DFT results

HSE06 on r²SCAN+rVV10 geometries predicts that monoclinic P21/c Hf₀.₂₅Zr₀.₇₅O₂ doped with 3.12% Si on the cation sites (zero stress, one Zr₂₄Hf₇SiO₆₄ special quasirandom structure (SQS)) (remark: not checked against measurements) has an energy difference from the polar Pca2_1 phase, E − E(Pca2_1) of -66.5 meV per formula unit. LDA predicts that antipolar Pbca-Hf₀.₅Zr₀.₅O₂ with 6.25% of the host cations replaced by terbium and 1.56% of the oxygen sites left vacant to compensate (zero stress, one Hf₁₅Zr₁₅Tb₂O₆₃ special quasirandom structure (SQS)) (remark: not checked against measurements) has an energy difference from the polar Pca2_1 phase, E − E(Pca2_1) of -11.7 meV per formula unit. HSE06 on r²SCAN+rVV10 geometries gives t-ZrO₂:Eu (P42/nmc) with 6.25% Eu on the cation sublattice and 1.56% charge-compensating V_O on the O sublattice (zero stress, one Zr₃₀Eu₂O₆₃ special quasirandom structure (SQS)) (remark: the same calculation in r2SCAN+rVV10 missed its lab check) an energy difference from the polar Pca2_1 phase, E − E(Pca2_1) of 6.2 meV per formula unit. r²SCAN+rVV10 gives nitrogen- and chlorine-codoped monoclinic ZrO₂, space group P21/c, with N on 1.56% and Cl on 1.56% of anion sites (supercell of Zr₃₂O₆₂NCl, σij = 0 for all components) (remark: not checked against measurements) an energy difference from the polar Pca2_1 phase, E − E(Pca2_1) of -38.9 meV per formula unit. HSE06 on r²SCAN+rVV10 geometries predicts that non-polar orthorhombic (Pbcn) HfO2 with La on 6.25% of the cation sites and H on 3.12% of the anion sites (stress-free, one quasi-random Hf30La2O62H2 cell) (remark: not checked against measurements) has an energy difference from the polar Pca2_1 phase, E − E(Pca2_1) of 3.4 meV per formula unit. r2SCAN gives scandium- and hydrogen-doped HfO₂ in the nonpolar Pbcn o-phase (6.25% of cation sites and 3.12% of anion sites, respectively) (zero stress, one Hf₃₀Sc₂O₆₂H₂ special quasirandom structure (SQS)) (remark: not checked against measurements) an energy difference from the polar Pca2_1 phase, E − E(Pca2_1) of 36.3 meV per formula unit. LDA gives monoclinic (P21/c) HfO2 with La on 6.25% of the cation sites and V on 6.25% of the cation sites (stress-free, one quasi-random Hf28La2V2O64 cell) (remark: not checked against measurements) an energy difference from the polar Pca2_1 phase, E − E(Pca2_1) of -27.6 meV per formula unit.